the type-B CoSi2/Si interface with 1/3 ML As in plane 2 and a doping concentration of 3 × 10²⁰ cm⁻³ was studied in PBEsol interface lineup with HSE06 bulk band edges including spin-orbit coupling, where its electron barrier equals 0.422 eV.